Compound; Case; Functional; Remark; Mean reaction energy (from zero up to this coverage) [eV]
initially bare Ru(10-10), after adsorbing 1.1 O per nm²; reaction 1/2 O2(g) → O(surface), 0.92 nm² cell; rev-vdW-DF2//r2SCAN+rVV10; "r2SCAN+rVV10 missed its lab check; its electronic state is in doubt; r2SCAN+rVV10's magnetism here may be an artefact"; -2.86
rearranged form of bare monoclinic HfO2(001), after adsorbing 0.9 HCl per nm²; reaction HCl(g) → HCl(surface, split or whole), 1.05 nm² cell; HSE06//r2SCAN+rVV10; not checked against measurements; -2.51